Calculated properties

With HSE06, we obtain for hexagonal LuHS (P-6m2, No. 187) a calculated least direct gap of 2.98 eV and a calculated band gap with spin-orbit coupling of 2.28 eV.
Calculations on tetragonal CaLaAu₄Zn₂ (P4/mmm, No. 123) with r2SCAN yield a volume of 20.9 Å³ per atom.
Calculations on orthorhombic NbNiPd₂ (Pmmn, No. 59) with r2SCAN yield a mean Bader basin volume (Nb) of 12.7 Å³, a mean Bader basin volume (Ni) of 12.3 Å³ and a mean Bader basin volume (Pd) of 16.1 Å³.
Calculations on tetragonal Zn₂In₂Sn (P4/mbm, No. 127) with r2SCAN yield a formation energy of 0.12 eV per atom.
With r2SCAN, we obtain for InNb3(PO4)6 (R3) a hole mass (in the ab plane) of 17 m_e and a hole mass (along c) of 6.7 m_e.
Calculations on C12H24Ca2N6NiO24 (P-1) with r²SCAN+U+rVV10 shifted to the HSE06 gap yield a refractive index at long wavelengths of 1.65, an electronic permittivity of 2.74, a refractive index at 589 nm of 1.68, a birefringence at long wavelengths of 0.240, a birefringence at 589 nm of 0.263 and a Abbe number of 31.
Calculations on ScAg2In (Fm-3m) with r2SCAN yield a states at the Fermi level per eV per atom of its element (Sc 3d) of 0.90, a states at the Fermi level per eV per atom of its element (Ag 4d) of 0.047, a states at the Fermi level per eV per atom of its element (In 5s) of 0.020 and a states at the Fermi level per eV per atom of its element (In 5p) of 0.29.
With r2SCAN, we obtain for orthorhombic Ca₂Co₅Ge₄ (Fmmm, No. 69) a quadrupole coupling size (Ge) of 50.9 MHz and a highest NQR line (Ge) of 7.76 MHz.
With r²SCAN+rVV10, we obtain for C6H4N10S2Zn (C2/c) an energy above hull of 388 meV/atom, a cohesive energy of 4.65 eV/atom and a density of 1.99 g/cm³.
With r²SCAN+rVV10, we obtain for monoclinic MnTaSe₄ (C2/m, No. 12) an elastic constant (C44) of 32.2 GPa, an elastic constant (C55) of 23.6 GPa, an elastic constant (C66) of 14.3 GPa, an elastic constant (C15) of -6.6 GPa, an elastic constant (C25) of -1.3 GPa and an elastic constant (C35) of -20.7 GPa.
Calculations on cubic MgRuPtAl (F-43m, No. 216) with r2SCAN yield a states at Fermi level with spin-orbit coupling of 0.30 per eV per atom and a cohesive energy with spin-orbit coupling of 4.87 eV/atom.
Calculations on Gd3NiPdAgIn3 (P-6) with r2SCAN yield a mean Bader charge (Gd) of 1.49 e, a mean Bader charge (Ni) of -0.83 e, a mean Bader charge (Pd) of -1.50 e, a mean Bader charge (Ag) of -1.17 e and a mean Bader charge (In) of -0.33 e.
Calculations on tetragonal BaTiCuAs₂ (I-4m2, No. 119) with r2SCAN yield a highest NQR line (As) of 42.1 MHz.
With r2SCAN, we obtain for CrNi15Sb4 (P4/mmm) a states at the Fermi level of 0.75 per eV per atom.
With r2SCAN, we obtain for rhombohedral RbTlO₂ (R-3m, No. 166) a mean Bader basin volume (Rb) of 22.3 Å³, a mean Bader basin volume (Tl) of 16.6 Å³ and a mean Bader basin volume (O) of 14.1 Å³.
With r2SCAN, we obtain for hexagonal TaPt₃ (P6₃/mmc, No. 194) a plasma frequency of 3.52 eV, a rms Fermi velocity of 4.05 ×10⁵ m/s, a resistivity times mean free path of 17.8 ×10⁻¹⁶ Ω m², a lowest plasma frequency of 3.38 eV, a highest plasma frequency of 3.79 eV and a resistivity times mean free path along best axis of 16.0 ×10⁻¹⁶ Ω m².
Calculations on hexagonal BaSnAsO (P6₃mc, No. 186) with r²SCAN+rVV10 yield a quadrupole coupling size (O) of 4.54 MHz and a highest NQR line (O) of 1.36 MHz.
Calculations on orthorhombic Zr₄MnN₂ (Cmcm, No. 63) with r2SCAN yield a mean Bader basin volume (Zr) of 14.9 Å³, a mean Bader basin volume (Mn) of 23.1 Å³ and a mean Bader basin volume (N) of 12.9 Å³.
Calculations on triclinic C₁₆H₂₈Cu₄I₄N₄O₂S₂ (P-1, No. 2) with r²SCAN+rVV10 yield an electron mass within layers of 1.9 m_e, an electron density of states mass of 3.0 m_e, an effective density of conduction states at 300 K of 1.3e+20 per cm³, a distance to the next conduction band of 0.11 eV, a hole mass of 8.3 m_e and a hole mass within layers of 6.0 m_e.
Calculations on tetragonal ScPdPtCu (I-4m2, No. 119) with r2SCAN yield an interband ε2 (3 eV) of 16 and an interband ε2 (5 eV) of 10.
With r2SCAN, we obtain for orthorhombic YMgRhIn₃ (Pmma, No. 51) a shear modulus of 39.2 GPa, a Young's modulus of 101 GPa, a Poisson ratio of 0.29, a density of 7.16 g/cm³, a hydrostatic bulk modulus of 80.5 GPa and a universal anisotropy index of 1.2.
Calculations on orthorhombic AcP₃O₉ (C222₁, No. 20) with r2SCAN yield an energy above hull of 0.0 meV/atom, a cohesive energy of 5.76 eV/atom, a density of 3.99 g/cm³ and a formation energy with spin-orbit coupling of -2.744 eV/atom.
Calculations on NiAlAs (F-43m) with r2SCAN yield an interband ε2 (3 eV) of 26 and an interband ε2 (5 eV) of 11.
With r²SCAN+U, we obtain for orthorhombic RaUO₃ (Imma, No. 74) a sizes of spin moments (with spin-orbit coupling, U) of 1.57 μB.